Calculated properties

Na4InBr5, (100)-oriented film, slab thickness ca. 14 Å, Miller indices {310} in the underlying cubic lattice, K substitution at the outermost Na positions by r2SCAN -> electron affinity 1.2 eV
CsVS2(001) surface (C2/c), film 10.3 angstroms in thickness by r²SCAN+SOC -> electron affinity 3.5 eV
Li2CaI4(110) surface (C2/m), film 8.6 angstroms in thickness by TASK -> electron affinity 1.4 eV
VNbO4(110) surface (C2/c), film 8.8 angstroms in thickness by HSE06 -> electron affinity 3.8 eV